Simulation summary

| Formula | Symmetry | Method | Result |
|---|---|---|---|
| potassium beryllium gallium chloride (KBe$_{2}$GaCl$_{6}$) | C2/c | r²SCAN+rVV10 | number of electrons in occupied 3p states per K atom 6.0; band center ε_3p − E$_{VBM}$ of occupied K states -11.51 eV; number of electrons in occupied 4s states per Ga atom 1.9; band center ε_4s − E$_{VBM}$ of occupied Ga states -2.15 eV; number of electrons in occupied 4p states per Ga atom 0.7; number of electrons in occupied 3p states per Cl atom 5.4 |
| barium niobium sulfide (Ba$_{11}$Nb$_{6}$S$_{28}$) | P1 | r²SCAN+rVV10 | number of electrons in occupied 5p states per Ba atom 6.0; band center ε_5p − E$_{VBM}$ of occupied Ba states -12.55 eV; number of electrons in occupied 4d states per Nb atom 3.8; number of electrons in occupied 3p states per S atom 4.8; band center ε_3p − E$_{VBM}$ of occupied S states -2.40 eV |
| intermetallic La$_{4}$NiCu$_{3}$ | Pm | r²SCAN | number of electrons in occupied 3d states per Cu atom 9.7; occupied Cu 3d band center relative to the Fermi level -3.25 eV |
| Zr4C3Sb | P63/mmc | r²SCAN | number of electrons in occupied 4d states per Zr atom 2.9; number of electrons in occupied 2p states per C atom 3.3; occupied C 2p band center relative to the Fermi level -3.19 eV; number of electrons in occupied 5s states per Sb atom 1.6; occupied Sb 5s band center relative to the Fermi level -10.12 eV; number of electrons in occupied 5p states per Sb atom 3.5 |
| yttrium cobalt oxide (Y$_{5}$Co$_{2}$O$_{12}$) | P1 | r²SCAN+U | number of electrons in occupied 4d states per Y atom 1.1; band center ε_4d − E$_{VBM}$ of occupied Y states -2.33 eV; number of electrons in occupied 3d states per Co atom 6.8; band center ε_3d − E$_{VBM}$ of occupied Co states -4.03 eV; number of electrons in occupied 2p states per O atom 4.9; band center ε_2p − E$_{VBM}$ of occupied O states -2.07 eV |
| C7H10O4S2 | Cc | r²SCAN+rVV10 | number of electrons in occupied 3p states per S atom 3.3; band center ε_3p − E$_{VBM}$ of occupied S states -3.27 eV |
| hafnium titanium iron antimonide (Hf$_{8}$Ti$_{2}$FeSb$_{5}$) | I422 | r²SCAN | number of electrons in occupied 5s states per Sb atom 1.4; occupied Sb 5s band center relative to the Fermi level -10.62 eV; number of electrons in occupied 5p states per Sb atom 3.6; occupied Sb 5p band center relative to the Fermi level -4.04 eV |
| B$_{2}$Co$_{4}$O$_{25}$S$_{6}$ | P-1 | r²SCAN+U | number of electrons in occupied 3d states per Co atom 7.2; band center ε_3d − E$_{VBM}$ of occupied Co states -2.33 eV; number of electrons in occupied 2p states per B atom 1.2; band center ε_2p − E$_{VBM}$ of occupied B states -7.67 eV; number of electrons in occupied 3p states per S atom 1.2; band center ε_3p − E$_{VBM}$ of occupied S states -6.99 eV |
| C$_{14}$H$_{16}$N$_{2}$O$_{4}$ | Pc | r²SCAN+rVV10 | number of electrons in occupied 2p states per C atom 2.7; band center ε_2p − E$_{VBM}$ of occupied C states -4.45 eV; number of electrons in occupied 1s states per H atom 0.6; band center ε_1s − E$_{VBM}$ of occupied H states -5.11 eV; number of electrons in occupied 2p states per O atom 4.7; band center ε_2p − E$_{VBM}$ of occupied O states -3.04 eV |
| intermetallic Nb$_{6}$Ru$_{2}$Al | C2/m | r²SCAN | number of electrons in occupied 4d states per Nb atom 4.2; occupied Nb 4d band center relative to the Fermi level -2.14 eV; number of electrons in occupied 4d states per Ru atom 7.3; occupied Ru 4d band center relative to the Fermi level -2.70 eV; number of electrons in occupied 3p states per Al atom 2.2; occupied Al 3p band center relative to the Fermi level -2.99 eV |
| Cu2AuSnSe4 | I-42m | r²SCAN | number of electrons in occupied 3d states per Cu atom 9.7; occupied Cu 3d band center relative to the Fermi level -2.16 eV; number of electrons in occupied 5d states per Au atom 9.6; occupied Au 5d band center relative to the Fermi level -3.55 eV; number of electrons in occupied 5s states per Sn atom 1.4; occupied Sn 5s band center relative to the Fermi level -8.07 eV |
| C$_{9}$H$_{18}$F$_{3}$O$_{3}$STe$_{2}$ | P-1 | r²SCAN+rVV10 | number of electrons in occupied 5s states per Te atom 1.8; band center ε_5s − E$_{VBM}$ of occupied Te states -10.63 eV; number of electrons in occupied 5p states per Te atom 3.5; band center ε_5p − E$_{VBM}$ of occupied Te states -2.42 eV; number of electrons in occupied 3p states per S atom 1.4; band center ε_3p − E$_{VBM}$ of occupied S states -7.00 eV |
| K2Al2O3F2 | C2/m | r²SCAN | number of electrons in occupied 3p states per K atom 6.0; band center ε_3p − E$_{VBM}$ of occupied K states -11.68 eV; number of electrons in occupied 3p states per Al atom 0.7; band center ε_3p − E$_{VBM}$ of occupied Al states -3.02 eV; number of electrons in occupied 2p states per O atom 5.3; band center ε_2p − E$_{VBM}$ of occupied O states -1.78 eV |
| yttrium palladium germanide (Y$_{2}$Pd$_{6}$Ge) | P-3m1 | r²SCAN | number of electrons in occupied 4p states per Ge atom 2.8; occupied Ge 4p band center relative to the Fermi level -4.27 eV |
| intermetallic Sc$_{4}$Co$_{4}$Ga | C2/m | r²SCAN | number of electrons in occupied 4p states per Ga atom 2.7; occupied Ga 4p band center relative to the Fermi level -2.94 eV |
| F$_{6}$KTeTl | P-31c | r²SCAN | number of electrons in occupied 3p states per K atom 6.0; band center ε_3p − E$_{VBM}$ of occupied K states -12.09 eV; number of electrons in occupied 6s states per Tl atom 1.9; band center ε_6s − E$_{VBM}$ of occupied Tl states -3.01 eV; number of electrons in occupied 6p states per Tl atom 0.3; band center ε_6p − E$_{VBM}$ of occupied Tl states -3.99 eV |
| CeHfGe2O8 | I-4m2 | r²SCAN | number of electrons in occupied 5d states per Ce atom 1.4; band center ε_5d − E$_{VBM}$ of occupied Ce states -2.86 eV; number of electrons in occupied 4f states per Ce atom 0.8; band center ε_4f − E$_{VBM}$ of occupied Ce states -1.36 eV; number of electrons in occupied 5d states per Hf atom 1.6; band center ε_5d − E$_{VBM}$ of occupied Hf states -3.03 eV |
| Cl$_{4}$F$_{2}$TaTl$_{2}$ | C2/m | r²SCAN+rVV10 | number of electrons in occupied 3p states per Cl atom 5.4; band center ε_3p − E$_{VBM}$ of occupied Cl states -4.50 eV; number of electrons in occupied 2p states per F atom 5.5; band center ε_2p − E$_{VBM}$ of occupied F states -6.67 eV |
| yttrium magnesium ruthenium boride (Y$_{2}$MgRu$_{5}$B$_{2}$) | P4/mbm | r²SCAN | number of electrons in occupied 4d states per Y atom 2.1; occupied Y 4d band center relative to the Fermi level -2.39 eV; number of electrons in occupied 4d states per Ru atom 7.4; occupied Ru 4d band center relative to the Fermi level -2.01 eV; number of electrons in occupied 2p states per B atom 2.4; occupied B 2p band center relative to the Fermi level -3.62 eV |
| silver nickel telluride (AgNi$_{2}$Te$_{3}$) | P-3m1 | r²SCAN | number of electrons in occupied 4d states per Ag atom 9.9; occupied Ag 4d band center relative to the Fermi level -4.08 eV; number of electrons in occupied 3d states per Ni atom 8.9; occupied Ni 3d band center relative to the Fermi level -1.83 eV; number of electrons in occupied 5s states per Te atom 1.9; occupied Te 5s band center relative to the Fermi level -11.54 eV |
| C$_{13}$H$_{11}$AgClN$_{3}$ | P-1 | r²SCAN+rVV10 | number of electrons in occupied 4d states per Ag atom 9.8; band center ε_4d − E$_{VBM}$ of occupied Ag states -2.48 eV; number of electrons in occupied 2p states per C atom 2.7; band center ε_2p − E$_{VBM}$ of occupied C states -5.56 eV; number of electrons in occupied 2p states per N atom 3.1; band center ε_2p − E$_{VBM}$ of occupied N states -5.86 eV |
| intermetallic Y$_{4}$Ag$_{2}$AuGa | R-3m | r²SCAN | number of electrons in occupied 4d states per Y atom 2.1; occupied Y 4d band center relative to the Fermi level -2.18 eV; number of electrons in occupied 4d states per Ag atom 9.7; occupied Ag 4d band center relative to the Fermi level -5.29 eV; number of electrons in occupied 5d states per Au atom 9.5; occupied Au 5d band center relative to the Fermi level -5.05 eV |
| FNa$_{5}$Nd$_{4}$O$_{16}$Si$_{4}$ | I-4 | r²SCAN | number of electrons in occupied 5d states per Nd atom 1.2; band center ε_5d − E$_{VBM}$ of occupied Nd states -2.59 eV; number of electrons in occupied 3p states per Si atom 0.9; band center ε_3p − E$_{VBM}$ of occupied Si states -3.44 eV; number of electrons in occupied 2p states per O atom 5.1; band center ε_2p − E$_{VBM}$ of occupied O states -1.85 eV |
| thallium platinum fluoride (TlPtF$_{6}$) | R-3 | r²SCAN | number of electrons in occupied 6s states per Tl atom 1.3; band center ε_6s − E$_{VBM}$ of occupied Tl states -2.68 eV; number of electrons in occupied 6p states per Tl atom 0.4; band center ε_6p − E$_{VBM}$ of occupied Tl states -4.65 eV; number of electrons in occupied 5d states per Pt atom 7.4; band center ε_5d − E$_{VBM}$ of occupied Pt states -3.51 eV |
| SrPb3Sn2Se6 | C2/m | r²SCAN+rVV10 | number of electrons in occupied 4p states per Se atom 4.7; band center ε_4p − E$_{VBM}$ of occupied Se states -2.75 eV |
| intermetallic NbV$_{2}$Ga | P4/mmm | r²SCAN | number of electrons in occupied 4p states per Ga atom 2.6; occupied Ga 4p band center relative to the Fermi level -2.88 eV |
| AuO$_{8}$RhS$_{2}$ | C2/m | r²SCAN | number of electrons in occupied 5d states per Au atom 9.6; band center ε_5d − E$_{VBM}$ of occupied Au states -1.18 eV; number of electrons in occupied 4d states per Rh atom 7.3; band center ε_4d − E$_{VBM}$ of occupied Rh states -2.51 eV; number of electrons in occupied 3p states per S atom 1.2; band center ε_3p − E$_{VBM}$ of occupied S states -8.00 eV |
| yttrium gold silicide (Y$_{5}$Au$_{2}$Si$_{2}$) | Cmce | r²SCAN | number of electrons in occupied 4d states per Y atom 2.1; occupied Y 4d band center relative to the Fermi level -2.05 eV; number of electrons in occupied 5d states per Au atom 9.5; occupied Au 5d band center relative to the Fermi level -5.01 eV; number of electrons in occupied 3p states per Si atom 3.2; occupied Si 3p band center relative to the Fermi level -2.39 eV |
| La3Rh3Ga8 | C2/m | r²SCAN | number of electrons in occupied 4s states per Ga atom 1.1; occupied Ga 4s band center relative to the Fermi level -6.44 eV; number of electrons in occupied 4p states per Ga atom 2.0; occupied Ga 4p band center relative to the Fermi level -3.02 eV |
| C25H24AgN8O3P | P1, #1 | r²SCAN+rVV10 | number of electrons in occupied 4d states per Ag atom 9.8; band center ε_4d − E$_{VBM}$ of occupied Ag states -1.98 eV; number of electrons in occupied 2p states per C atom 2.8; band center ε_2p − E$_{VBM}$ of occupied C states -4.91 eV; number of electrons in occupied 3p states per P atom 2.8; band center ε_3p − E$_{VBM}$ of occupied P states -3.65 eV |
| Y4PdPSe2 | P2/m | r²SCAN | number of electrons in occupied 4d states per Y atom 2.0; occupied Y 4d band center relative to the Fermi level -3.00 eV; number of electrons in occupied 4d states per Pd atom 9.3; occupied Pd 4d band center relative to the Fermi level -3.58 eV; number of electrons in occupied 3p states per P atom 4.0; occupied P 3p band center relative to the Fermi level -3.14 eV |
| CsKGa2H8 | R-3 | r²SCAN | number of electrons in occupied 5p states per Cs atom 6.0; band center ε_5p − E$_{VBM}$ of occupied Cs states -6.27 eV; number of electrons in occupied 3p states per K atom 6.0; band center ε_3p − E$_{VBM}$ of occupied K states -11.75 eV; number of electrons in occupied 4s states per Ga atom 0.9; band center ε_4s − E$_{VBM}$ of occupied Ga states -5.00 eV |